Relaxed structures from a DFT study of an adlayer of CH3 on Al-terminated NiAl(100)

They can include metastable forms and reference structures, such as a clean host or a free molecule. Learned potentials proposed many of the starting structures, and made any amorphous part.

A slab (Al48C9H27Ni36), relaxed in rev-vdW-DF2 with the first 48 atoms held:
120
Lattice="10.3862 0 0 -3.9947 9.5872 0 0 0 25" pbc="T T F"
Al 1.997 0.4 6
Al 5.992 1.198 6
Al -0.399 1.997 6
Al 3.595 2.796 6
Al 7.59 3.595 6
Al 1.198 4.394 6
Al 5.193 5.193 6
Al -1.198 5.992 6
Al 2.796 6.791 6
Al 6.791 7.59 6
Al 0.399 8.389 6
Al 4.394 9.188 6
Ni 0 0 7.44
Ni 3.995 0.799 7.44
Ni 7.989 1.598 7.44
Ni 1.598 2.397 7.44
Ni 5.593 3.196 7.44
Ni -0.799 3.995 7.44
Ni 3.196 4.794 7.44
Ni 7.19 5.593 7.44
Ni 0.799 6.392 7.44
Ni 4.794 7.19 7.44
Ni -1.598 7.989 7.44
Ni 2.397 8.788 7.44
Al 1.997 0.4 8.881
Al 5.992 1.198 8.881
Al -0.399 1.997 8.881
Al 3.595 2.796 8.881
Al 7.59 3.595 8.881
Al 1.198 4.394 8.881
Al 5.193 5.193 8.881
Al -1.198 5.992 8.881
Al 2.796 6.791 8.881
Al 6.791 7.59 8.881
Al 0.399 8.389 8.881
Al 4.394 9.188 8.881
Ni 0 0 10.321
Ni 3.995 0.799 10.321
Ni 7.989 1.598 10.321
Ni 1.598 2.397 10.321
Ni 5.593 3.196 10.321
Ni -0.799 3.995 10.321
Ni 3.196 4.794 10.321
Ni 7.19 5.593 10.321
Ni 0.799 6.392 10.321
Ni 4.794 7.19 10.321
Ni -1.598 7.989 10.321
Ni 2.397 8.788 10.321
Al 1.994 0.396 11.721
Al -0.405 2.02 11.734
Al 7.582 3.599 11.702
Al -1.204 5.96 11.733
Al 2.803 6.785 11.702
Al 6.814 7.626 11.728
Al 0.421 8.393 11.734
Al 4.365 9.17 11.733
Al 5.984 1.222 11.76
Al 3.577 2.768 11.764
Al 1.223 4.396 11.76
Al 5.192 5.191 11.753
Ni 10.293 0.064 13.128
Ni -1.505 7.929 13.129
Ni 4.011 0.761 13.238
Ni 8 1.555 13.18
Ni 1.557 2.399 13.238
Ni 5.522 3.208 13.22
Ni -0.744 3.989 13.192
Ni 3.237 4.733 13.218
Ni 7.165 5.67 13.177
Ni 0.755 6.386 13.18
Ni 4.874 7.197 13.179
Ni 2.368 8.836 13.191
Al 7.582 3.609 14.35
Al 2.812 6.788 14.35
Al 1.943 0.32 14.419
Al 6.881 7.725 14.557
Al 6.028 1.245 14.688
Al -0.435 2.01 14.696
Al 3.546 2.722 14.71
Al 1.23 4.447 14.687
Al 5.221 5.234 14.717
Al -1.248 5.928 14.66
Al 0.42 8.36 14.698
Al 4.353 9.119 14.659
C -2.863 8.712 16.307
H 1.749 0.065 16.397
C 6.329 1.629 16.636
H 8.166 4.497 16.627
C 1.496 4.881 16.631
C -1.691 5.471 16.584
H 3.333 7.737 16.632
C 4.111 8.526 16.581
C -0.474 1.989 16.704
C 3.353 2.43 16.684
C 5.323 5.369 16.718
C 0.394 8.308 16.706
H 7.402 1.728 16.842
H 1.16 5.904 16.843
H 5.856 2.582 16.898
H 2.564 4.829 16.872
H -2.254 8.017 16.895
H -3.751 9.003 16.879
H 3.774 1.458 16.964
H 2.293 2.435 16.963
H 5.943 6.224 17.021
H 5.001 8.059 17.017
H 9.353 1.133 17.103
H 0.532 1.939 17.14
H -0.946 2.899 17.101
H -2.378 6.172 17.07
H -0.176 7.454 17.094
H 1.41 8.233 17.117
H -0.055 9.212 17.14
H 5.777 4.48 17.179
H -0.814 5.357 17.231
H 4.339 5.517 17.184
H 5.925 0.869 17.319
H 3.849 3.185 17.308
H 0.977 4.207 17.326
H 3.77 9.312 17.267

A slab (Al48C10H30Ni36), relaxed in rev-vdW-DF2 with the first 48 atoms held:
124
Lattice="10.3862 0 0 -3.9947 9.5872 0 0 0 25" pbc="T T F"
Al 1.997 0.4 6
Al 5.992 1.198 6
Al -0.399 1.997 6
Al 3.595 2.796 6
Al 7.59 3.595 6
Al 1.198 4.394 6
Al 5.193 5.193 6
Al -1.198 5.992 6
Al 2.796 6.791 6
Al 6.791 7.59 6
Al 0.399 8.389 6
Al 4.394 9.188 6
Ni 0 0 7.44
Ni 3.995 0.799 7.44
Ni 7.989 1.598 7.44
Ni 1.598 2.397 7.44
Ni 5.593 3.196 7.44
Ni -0.799 3.995 7.44
Ni 3.196 4.794 7.44
Ni 7.19 5.593 7.44
Ni 0.799 6.392 7.44
Ni 4.794 7.19 7.44
Ni -1.598 7.989 7.44
Ni 2.397 8.788 7.44
Al 1.997 0.4 8.881
Al 5.992 1.198 8.881
Al -0.399 1.997 8.881
Al 3.595 2.796 8.881
Al 7.59 3.595 8.881
Al 1.198 4.394 8.881
Al 5.193 5.193 8.881
Al -1.198 5.992 8.881
Al 2.796 6.791 8.881
Al 6.791 7.59 8.881
Al 0.399 8.389 8.881
Al 4.394 9.188 8.881
Ni 0 0 10.321
Ni 3.995 0.799 10.321
Ni 7.989 1.598 10.321
Ni 1.598 2.397 10.321
Ni 5.593 3.196 10.321
Ni -0.799 3.995 10.321
Ni 3.196 4.794 10.321
Ni 7.19 5.593 10.321
Ni 0.799 6.392 10.321
Ni 4.794 7.19 10.321
Ni -1.598 7.989 10.321
Ni 2.397 8.788 10.321
Al 2.014 0.395 11.694
Al 6.039 1.218 11.721
Al -0.356 2.014 11.744
Al 3.609 2.83 11.749
Al 2.781 6.76 11.749
Al 6.746 7.574 11.743
Al 0.353 8.371 11.721
Al 4.38 9.193 11.693
Al 7.598 3.634 11.757
Al 1.206 4.39 11.769
Al 5.185 5.197 11.769
Al -1.207 5.953 11.756
Ni 0.004 0.001 13.138
Ni 4.084 0.856 13.076
Ni 8.076 1.681 13.121
Ni -1.687 7.905 13.117
Ni 2.31 8.739 13.078
Ni 1.662 2.394 13.218
Ni 5.628 3.22 13.212
Ni 3.194 4.796 13.244
Ni 0.762 6.37 13.211
Ni 4.729 7.192 13.214
Ni -0.758 3.97 13.252
Ni 7.148 5.618 13.251
Al 2.085 0.351 14.376
Al 4.315 9.233 14.371
Al 6.091 1.153 14.531
Al 0.298 8.439 14.522
Al -0.354 1.931 14.691
Al 3.682 2.735 14.69
Al 7.595 3.606 14.672
Al 1.234 4.364 14.7
Al 5.156 5.226 14.699
Al -1.204 5.984 14.672
Al 2.707 6.858 14.689
Al 6.745 7.656 14.691
H 2.653 0.219 16.34
C 6.886 0.57 16.323
C -0.521 9.041 16.302
H 3.709 9.39 16.345
C 4.884 5.546 16.649
C 2.349 7.174 16.648
C -0.293 1.59 16.672
C 4.029 2.43 16.652
C 7.394 3.637 16.661
C 1.494 4.053 16.652
C -1.009 5.973 16.662
C 6.674 8.007 16.671
H 4.899 1.782 16.813
H 1.535 2.983 16.845
H 4.848 6.617 16.838
H 1.485 7.831 16.8
H -0.938 8.192 16.844
H 7.312 1.419 16.858
H 0.229 9.529 16.934
H 6.141 0.088 16.966
H 9.354 0.864 17.023
H 0.69 1.19 16.964
H 6.443 3.195 16.974
H 2.454 4.449 16.985
H 7.398 4.673 17.002
H -1.017 4.942 17.014
H 3.917 5.159 16.971
H -0.058 6.417 16.973
H 5.69 8.409 16.955
H -2.976 8.736 17.022
H 3.19 1.975 17.19
H 8.205 3.123 17.186
H 4.255 3.369 17.161
H 2.113 6.24 17.159
H -1.821 6.495 17.178
H 3.189 7.627 17.188
H -0.433 2.509 17.25
H 0.724 4.476 17.3
H 5.644 5.12 17.306
H 6.811 7.091 17.256

A slab (Al48C10H30Ni36), relaxed in rev-vdW-DF2 with the first 48 atoms held:
124
Lattice="10.3862 0 0 -3.9947 9.5872 0 0 0 25" pbc="T T F"
Al 1.997 0.4 6
Al 5.992 1.198 6
Al -0.399 1.997 6
Al 3.595 2.796 6
Al 7.59 3.595 6
Al 1.198 4.394 6
Al 5.193 5.193 6
Al -1.198 5.992 6
Al 2.796 6.791 6
Al 6.791 7.59 6
Al 0.399 8.389 6
Al 4.394 9.188 6
Ni 0 0 7.44
Ni 3.995 0.799 7.44
Ni 7.989 1.598 7.44
Ni 1.598 2.397 7.44
Ni 5.593 3.196 7.44
Ni -0.799 3.995 7.44
Ni 3.196 4.794 7.44
Ni 7.19 5.593 7.44
Ni 0.799 6.392 7.44
Ni 4.794 7.19 7.44
Ni -1.598 7.989 7.44
Ni 2.397 8.788 7.44
Al 1.997 0.4 8.881
Al 5.992 1.198 8.881
Al -0.399 1.997 8.881
Al 3.595 2.796 8.881
Al 7.59 3.595 8.881
Al 1.198 4.394 8.881
Al 5.193 5.193 8.881
Al -1.198 5.992 8.881
Al 2.796 6.791 8.881
Al 6.791 7.59 8.881
Al 0.399 8.389 8.881
Al 4.394 9.188 8.881
Ni 0 0 10.321
Ni 3.995 0.799 10.321
Ni 7.989 1.598 10.321
Ni 1.598 2.397 10.321
Ni 5.593 3.196 10.321
Ni -0.799 3.995 10.321
Ni 3.196 4.794 10.321
Ni 7.19 5.593 10.321
Ni 0.799 6.392 10.321
Ni 4.794 7.19 10.321
Ni -1.598 7.989 10.321
Ni 2.397 8.788 10.321
Al 1.971 0.374 11.738
Al 5.959 1.193 11.738
Al -0.417 1.987 11.678
Al 3.613 2.807 11.678
Al 7.623 3.601 11.738
Al 1.225 4.419 11.738
Al 5.206 5.22 11.756
Al -1.197 6.012 11.757
Al 2.798 6.812 11.765
Al 6.789 7.569 11.765
Al 0.398 8.368 11.757
Al 4.382 9.161 11.756
Ni 3.931 0.759 13.126
Ni 7.915 1.547 13.126
Ni 1.598 2.397 13.078
Ni 5.668 3.247 13.125
Ni -0.735 4.035 13.126
Ni 3.221 4.845 13.183
Ni 7.221 5.578 13.232
Ni 0.813 6.39 13.223
Ni -1.612 7.991 13.223
Ni 2.367 8.803 13.232
Ni 6.366 9.536 13.183
Ni 4.794 7.191 13.26
Al -0.427 1.998 14.335
Al 3.624 2.795 14.335
Al 5.901 1.241 14.609
Al 7.681 3.553 14.61
Al 1.952 0.463 14.66
Al 1.243 4.331 14.661
Al 5.215 5.159 14.692
Al -1.162 5.97 14.676
Al 2.785 6.8 14.693
Al 6.802 7.581 14.693
Al 0.363 8.411 14.677
Al 4.372 9.222 14.693
C 5.396 1.879 16.456
C 8.184 2.915 16.457
C 1.74 0.863 16.614
H 4.3 1.999 16.574
H -1.106 2.795 16.575
H 5.831 2.855 16.649
C 1.455 3.932 16.615
C -1.152 5.64 16.644
C 0.353 8.74 16.644
H 7.748 1.94 16.65
C 5.213 5.055 16.694
C 2.547 6.688 16.665
C 7.04 7.694 16.665
C 4.374 9.327 16.694
H 0.702 1.159 16.84
H 2.493 3.637 16.842
H 3.876 0.103 16.873
H -0.682 4.69 16.872
H 1.479 6.632 16.882
H -2.278 7.75 16.883
H 2.378 1.684 16.954
H 0.817 3.111 16.955
H -2.173 5.602 17.029
H 1.375 8.781 17.029
H 7.385 0.029 17.09
H 9.105 0.453 17.087
H 4.477 4.342 17.087
H 6.197 4.766 17.089
H 3.016 5.797 17.077
H 4.969 6.036 17.11
H 4.618 8.346 17.111
H 6.571 8.585 17.077
H 1.957 0.004 17.248
H 1.237 4.791 17.248
H -0.614 6.399 17.216
H 6.644 6.831 17.201
H 2.943 7.55 17.201
H -0.183 7.98 17.217
H 5.691 1.214 17.278
H 7.888 3.582 17.279

A slab (Al48C10H30Ni36), relaxed in rev-vdW-DF2 with the first 48 atoms held:
124
Lattice="10.3862 0 0 -3.9947 9.5872 0 0 0 25" pbc="T T F"
Al 1.997 0.4 6
Al 5.992 1.198 6
Al -0.399 1.997 6
Al 3.595 2.796 6
Al 7.59 3.595 6
Al 1.198 4.394 6
Al 5.193 5.193 6
Al -1.198 5.992 6
Al 2.796 6.791 6
Al 6.791 7.59 6
Al 0.399 8.389 6
Al 4.394 9.188 6
Ni 0 0 7.44
Ni 3.995 0.799 7.44
Ni 7.989 1.598 7.44
Ni 1.598 2.397 7.44
Ni 5.593 3.196 7.44
Ni -0.799 3.995 7.44
Ni 3.196 4.794 7.44
Ni 7.19 5.593 7.44
Ni 0.799 6.392 7.44
Ni 4.794 7.19 7.44
Ni -1.598 7.989 7.44
Ni 2.397 8.788 7.44
Al 1.997 0.4 8.881
Al 5.992 1.198 8.881
Al -0.399 1.997 8.881
Al 3.595 2.796 8.881
Al 7.59 3.595 8.881
Al 1.198 4.394 8.881
Al 5.193 5.193 8.881
Al -1.198 5.992 8.881
Al 2.796 6.791 8.881
Al 6.791 7.59 8.881
Al 0.399 8.389 8.881
Al 4.394 9.188 8.881
Ni 0 0 10.321
Ni 3.995 0.799 10.321
Ni 7.989 1.598 10.321
Ni 1.598 2.397 10.321
Ni 5.593 3.196 10.321
Ni -0.799 3.995 10.321
Ni 3.196 4.794 10.321
Ni 7.19 5.593 10.321
Ni 0.799 6.392 10.321
Ni 4.794 7.19 10.321
Ni -1.598 7.989 10.321
Ni 2.397 8.788 10.321
Al 5.983 1.225 11.746
Al 3.586 2.768 11.674
Al 1.178 4.359 11.727
Al 5.215 5.226 11.733
Al 2.804 6.818 11.675
Al 0.412 8.358 11.746
Al 1.99 0.37 11.76
Al -0.435 1.982 11.761
Al 7.595 3.606 11.761
Al -1.21 5.983 11.76
Al 6.827 7.609 11.761
Al 4.409 9.219 11.758
Ni 3.195 4.797 13.028
Ni 5.578 3.259 13.146
Ni 0.802 6.311 13.137
Ni 3.998 0.713 13.159
Ni 7.933 1.623 13.248
Ni 1.536 2.338 13.152
Ni -0.808 3.975 13.215
Ni 7.192 5.624 13.216
Ni 4.858 7.257 13.156
Ni 2.411 8.865 13.152
Ni 0.008 0.004 13.265
Ni -1.54 7.962 13.251
Al 3.57 2.793 14.328
Al 2.819 6.793 14.332
Al 1.282 4.353 14.607
Al 5.108 5.234 14.614
Al 0.485 8.308 14.649
Al 2.047 0.418 14.695
Al 5.908 1.253 14.671
Al -0.44 2.008 14.687
Al 7.524 3.635 14.67
Al -1.143 5.94 14.698
Al 6.836 7.589 14.697
Al 4.361 9.18 14.692
H 2.951 3.535 16.485
C 1.947 4.007 16.482
C 4.502 5.639 16.494
H 3.526 6.16 16.538
C 1.159 7.909 16.508
C 5.384 1.416 16.61
C 7.012 3.896 16.584
H 1.445 6.849 16.599
C 2.272 0.594 16.677
C -0.672 2.205 16.659
H 5.98 3.603 16.75
C -0.826 5.732 16.667
C 7.103 7.556 16.674
H 2.038 8.51 16.734
C 4.247 9.088 16.689
H 4.692 2.264 16.756
H 7.071 4.953 16.84
H 8.731 1.826 16.944
H -0.633 3.258 16.947
H 0.184 5.374 16.876
H -2.294 7.953 16.897
H 4.851 0.539 16.97
H 2.607 1.586 16.996
H 1.296 3.314 17.017
H 5.21 6.313 16.979
H -0.986 9.459 17.048
H 7.451 0.151 17.078
H 4.388 4.76 17.138
H 2.071 4.901 17.106
H -1.509 5.016 17.12
H 7.082 6.552 17.102
H 4.067 8.077 17.068
H 5.18 9.445 17.128
H 1.335 0.378 17.196
H 0.073 1.663 17.248
H -0.942 6.673 17.207
H 6.378 8.159 17.224
H 6.229 1.601 17.284
H 7.624 3.344 17.303
H 0.438 8.073 17.323

A slab (Al48C10H30Ni36), relaxed in rev-vdW-DF2 with the first 48 atoms held:
124
Lattice="10.3862 0 0 -3.9947 9.5872 0 0 0 25" pbc="T T F"
Al 1.997 0.4 6
Al 5.992 1.198 6
Al -0.399 1.997 6
Al 3.595 2.796 6
Al 7.59 3.595 6
Al 1.198 4.394 6
Al 5.193 5.193 6
Al -1.198 5.992 6
Al 2.796 6.791 6
Al 6.791 7.59 6
Al 0.399 8.389 6
Al 4.394 9.188 6
Ni 0 0 7.44
Ni 3.995 0.799 7.44
Ni 7.989 1.598 7.44
Ni 1.598 2.397 7.44
Ni 5.593 3.196 7.44
Ni -0.799 3.995 7.44
Ni 3.196 4.794 7.44
Ni 7.19 5.593 7.44
Ni 0.799 6.392 7.44
Ni 4.794 7.19 7.44
Ni -1.598 7.989 7.44
Ni 2.397 8.788 7.44
Al 1.997 0.4 8.881
Al 5.992 1.198 8.881
Al -0.399 1.997 8.881
Al 3.595 2.796 8.881
Al 7.59 3.595 8.881
Al 1.198 4.394 8.881
Al 5.193 5.193 8.881
Al -1.198 5.992 8.881
Al 2.796 6.791 8.881
Al 6.791 7.59 8.881
Al 0.399 8.389 8.881
Al 4.394 9.188 8.881
Ni 0 0 10.321
Ni 3.995 0.799 10.321
Ni 7.989 1.598 10.321
Ni 1.598 2.397 10.321
Ni 5.593 3.196 10.321
Ni -0.799 3.995 10.321
Ni 3.196 4.794 10.321
Ni 7.19 5.593 10.321
Ni 0.799 6.392 10.321
Ni 4.794 7.19 10.321
Ni -1.598 7.989 10.321
Ni 2.397 8.788 10.321
Al 2.022 0.4 11.691
Al 6.035 1.218 11.731
Al -0.374 2.016 11.747
Al 3.601 2.83 11.75
Al 6.749 7.571 11.733
Al 0.362 8.378 11.729
Al 4.386 9.187 11.683
Al 7.597 3.618 11.762
Al 1.202 4.401 11.774
Al 5.189 5.183 11.759
Al -1.199 5.95 11.755
Al 2.776 6.773 11.755
Ni 0.038 0.014 13.115
Ni 4.081 0.862 13.082
Ni -1.691 7.899 13.099
Ni 2.325 8.768 13.12
Ni 8.045 1.651 13.155
Ni 1.639 2.406 13.212
Ni 5.615 3.208 13.217
Ni -0.772 3.966 13.249
Ni 3.197 4.808 13.239
Ni 7.16 5.597 13.234
Ni 0.766 6.396 13.23
Ni 4.749 7.156 13.176
Al 4.379 9.196 14.332
Al 2.096 0.351 14.378
Al 0.287 8.438 14.531
Al 6.058 1.162 14.615
Al -0.352 1.937 14.691
Al 3.639 2.756 14.678
Al 7.596 3.586 14.684
Al 1.222 4.391 14.692
Al 5.17 5.21 14.692
Al -1.215 5.971 14.671
Al 2.743 6.867 14.701
Al 6.74 7.643 14.655
H 2.649 0.286 16.341
C -0.714 8.951 16.261
C 6.427 0.658 16.523
C 3.712 2.37 16.647
H -1.359 8.144 16.597
C 6.557 8.182 16.586
H 7.494 0.397 16.657
C -0.3 1.749 16.688
C 7.363 3.432 16.658
C 1.524 4.389 16.658
C 5.21 5.528 16.658
C -1.12 5.942 16.672
C 2.628 7.167 16.683
H 2.598 4.442 16.836
H 5.5 8.405 16.809
H -3.279 9.095 16.823
H 1.873 9.36 16.816
H 4.346 1.512 16.856
H 6.3 3.308 16.878
H 4.826 6.519 16.884
H 0.704 1.471 17.043
H -0.921 4.919 17.002
H 6.234 5.485 17.031
H 1.612 7.471 16.979
H 3.316 7.946 17.032
H 9.394 0.989 17.072
H 2.719 2.162 17.064
H 7.892 2.568 17.057
H -2.053 6.268 17.147
H -0.309 6.567 17.062
H 0.008 9.167 17.064
H -0.557 2.697 17.169
H 4.121 3.202 17.226
H 1.158 3.489 17.152
H 7.707 4.308 17.205
H 4.619 4.816 17.243
H 1.071 5.245 17.151
H 2.857 6.265 17.247
H 6.224 1.439 17.257
H 6.859 7.418 17.311

A slab (Al48C11H33Ni36), relaxed in rev-vdW-DF2 with the first 48 atoms held:
128
Lattice="10.3862 0 0 -3.9947 9.5872 0 0 0 25" pbc="T T F"
Al 1.997 0.4 6
Al 5.992 1.198 6
Al -0.399 1.997 6
Al 3.595 2.796 6
Al 7.59 3.595 6
Al 1.198 4.394 6
Al 5.193 5.193 6
Al -1.198 5.992 6
Al 2.796 6.791 6
Al 6.791 7.59 6
Al 0.399 8.389 6
Al 4.394 9.188 6
Ni 0 0 7.44
Ni 3.995 0.799 7.44
Ni 7.989 1.598 7.44
Ni 1.598 2.397 7.44
Ni 5.593 3.196 7.44
Ni -0.799 3.995 7.44
Ni 3.196 4.794 7.44
Ni 7.19 5.593 7.44
Ni 0.799 6.392 7.44
Ni 4.794 7.19 7.44
Ni -1.598 7.989 7.44
Ni 2.397 8.788 7.44
Al 1.997 0.4 8.881
Al 5.992 1.198 8.881
Al -0.399 1.997 8.881
Al 3.595 2.796 8.881
Al 7.59 3.595 8.881
Al 1.198 4.394 8.881
Al 5.193 5.193 8.881
Al -1.198 5.992 8.881
Al 2.796 6.791 8.881
Al 6.791 7.59 8.881
Al 0.399 8.389 8.881
Al 4.394 9.188 8.881
Ni 0 0 10.321
Ni 3.995 0.799 10.321
Ni 7.989 1.598 10.321
Ni 1.598 2.397 10.321
Ni 5.593 3.196 10.321
Ni -0.799 3.995 10.321
Ni 3.196 4.794 10.321
Ni 7.19 5.593 10.321
Ni 0.799 6.392 10.321
Ni 4.794 7.19 10.321
Ni -1.598 7.989 10.321
Ni 2.397 8.788 10.321
Al 3.575 2.735 11.727
Al 1.162 4.386 11.734
Al 5.182 5.2 11.712
Al 2.816 6.778 11.713
Al 6.839 7.632 11.727
Al 4.387 9.224 11.733
Al 1.996 0.4 11.771
Al 5.992 1.185 11.756
Al -0.411 2.005 11.758
Al 7.578 3.603 11.751
Al -1.186 5.997 11.756
Al 0.411 8.38 11.76
Ni 5.526 3.178 13.127
Ni 3.136 4.669 13.061
Ni 7.182 5.661 13.127
Ni 4.885 7.293 13.06
Ni 10.367 0.041 13.217
Ni 4.011 0.757 13.217
Ni 7.97 1.604 13.194
Ni 1.553 2.398 13.218
Ni -0.812 4.01 13.195
Ni 0.837 6.38 13.198
Ni -1.554 7.99 13.217
Ni 2.42 8.757 13.196
Al 5.138 5.231 14.421
Al 2.952 6.688 14.417
Al 2 0.396 14.64
Al 7.529 3.636 14.56
Al 6.005 1.199 14.665
Al -0.455 2.034 14.692
Al 3.6 2.759 14.666
Al 1.228 4.408 14.678
Al -1.194 5.98 14.665
Al 6.825 7.6 14.666
Al 0.456 8.351 14.695
Al 4.391 9.154 14.675
C 4.206 5.841 16.132
C 6.773 4.141 16.324
H 5.755 3.76 16.364
H 6.737 5.227 16.364
H 3.321 6.431 16.448
C 1.7 0.599 16.581
C 6.333 1.35 16.629
C 1.475 4.842 16.629
H 4.042 4.881 16.61
C -1.211 5.625 16.631
H 5.027 6.35 16.629
C 4.08 8.749 16.623
C -0.728 2.213 16.666
C 3.657 2.66 16.683
C 6.93 7.589 16.682
C 0.404 8.384 16.692
H 0.718 0.22 16.826
H 7.382 1.6 16.773
H 1.672 1.651 16.823
H -1.046 4.559 16.777
H 1.335 5.919 16.77
H 3.03 8.47 16.763
H 8.774 2.807 16.902
H 3.876 1.628 16.958
H 2.445 4.597 17.031
H -2.42 7.785 16.961
H 4.675 7.941 17.017
H 9.538 1.241 17.148
H 5.757 2.114 17.128
H 2.694 2.897 17.125
H -2.137 5.87 17.129
H -0.531 7.957 17.055
H 6.34 8.388 17.12
H 0.447 9.411 17.058
H 2.428 0.114 17.234
H 6.143 0.425 17.162
H 0.126 2.69 17.152
H 4.387 3.285 17.208
H 7.266 3.811 17.246
H -0.426 6.152 17.163
H 6.631 6.676 17.207
H 1.224 7.832 17.175
H 8.256 0.017 17.275
H 0.746 4.349 17.273

A slab (Al48C11H33Ni36), relaxed in rev-vdW-DF2 with the first 48 atoms held:
128
Lattice="10.3862 0 0 -3.9947 9.5872 0 0 0 25" pbc="T T F"
Al 1.997 0.4 6
Al 5.992 1.198 6
Al -0.399 1.997 6
Al 3.595 2.796 6
Al 7.59 3.595 6
Al 1.198 4.394 6
Al 5.193 5.193 6
Al -1.198 5.992 6
Al 2.796 6.791 6
Al 6.791 7.59 6
Al 0.399 8.389 6
Al 4.394 9.188 6
Ni 0 0 7.44
Ni 3.995 0.799 7.44
Ni 7.989 1.598 7.44
Ni 1.598 2.397 7.44
Ni 5.593 3.196 7.44
Ni -0.799 3.995 7.44
Ni 3.196 4.794 7.44
Ni 7.19 5.593 7.44
Ni 0.799 6.392 7.44
Ni 4.794 7.19 7.44
Ni -1.598 7.989 7.44
Ni 2.397 8.788 7.44
Al 1.997 0.4 8.881
Al 5.992 1.198 8.881
Al -0.399 1.997 8.881
Al 3.595 2.796 8.881
Al 7.59 3.595 8.881
Al 1.198 4.394 8.881
Al 5.193 5.193 8.881
Al -1.198 5.992 8.881
Al 2.796 6.791 8.881
Al 6.791 7.59 8.881
Al 0.399 8.389 8.881
Al 4.394 9.188 8.881
Ni 0 0 10.321
Ni 3.995 0.799 10.321
Ni 7.989 1.598 10.321
Ni 1.598 2.397 10.321
Ni 5.593 3.196 10.321
Ni -0.799 3.995 10.321
Ni 3.196 4.794 10.321
Ni 7.19 5.593 10.321
Ni 0.799 6.392 10.321
Ni 4.794 7.19 10.321
Ni -1.598 7.989 10.321
Ni 2.397 8.788 10.321
Al 3.575 2.735 11.727
Al 1.163 4.386 11.733
Al 5.183 5.2 11.713
Al 2.816 6.778 11.712
Al 6.84 7.632 11.727
Al 4.388 9.224 11.733
Al 1.996 0.4 11.771
Al 5.992 1.185 11.756
Al -0.411 2.005 11.757
Al 7.578 3.603 11.75
Al -1.186 5.997 11.756
Al 0.412 8.38 11.76
Ni 5.526 3.178 13.126
Ni 3.136 4.668 13.06
Ni 7.181 5.661 13.126
Ni 4.887 7.294 13.06
Ni 10.367 0.042 13.219
Ni 4.011 0.758 13.218
Ni 7.97 1.603 13.194
Ni 1.553 2.398 13.219
Ni -0.811 4.011 13.195
Ni 0.837 6.38 13.198
Ni -1.553 7.99 13.218
Ni 2.422 8.757 13.198
Al 5.139 5.23 14.424
Al 2.955 6.685 14.414
Al 2.001 0.397 14.642
Al 7.531 3.634 14.556
Al 6.005 1.2 14.665
Al -0.456 2.035 14.693
Al 3.599 2.76 14.666
Al 1.228 4.408 14.678
Al -1.195 5.98 14.666
Al 6.826 7.601 14.664
Al 0.457 8.35 14.696
Al 4.392 9.155 14.678
C 4.204 5.85 16.131
C 6.768 4.146 16.316
H 5.751 3.764 16.354
H 6.735 5.232 16.356
H 3.318 6.441 16.445
C 1.702 0.599 16.583
C 6.33 1.356 16.63
C 1.475 4.846 16.627
H 4.046 4.892 16.617
C -1.214 5.623 16.632
H 5.027 6.362 16.621
C 4.08 8.756 16.627
C -0.727 2.215 16.667
C 3.655 2.667 16.683
C 6.93 7.59 16.681
C 0.406 8.384 16.693
H 0.721 0.22 16.83
H 7.38 1.605 16.774
H 1.673 1.652 16.825
H -1.047 4.558 16.778
H 1.331 5.924 16.765
H 3.029 8.478 16.764
H 8.773 2.806 16.907
H 3.875 1.635 16.961
H 2.447 4.607 17.027
H -2.42 7.785 16.96
H 4.672 7.948 17.024
H 5.756 2.123 17.127
H 2.692 2.904 17.124
H -2.14 5.867 17.13
H -0.528 7.955 17.058
H 6.338 8.388 17.118
H 0.447 9.412 17.058
H 2.431 0.117 17.237
H 6.138 0.432 17.166
H 9.543 1.243 17.15
H 0.126 2.695 17.151
H 4.384 3.293 17.207
H 7.258 3.816 17.241
H -0.431 6.152 17.165
H 6.631 6.677 17.206
H 1.227 7.834 17.177
H 8.254 0.025 17.278
H 0.75 4.353 17.276
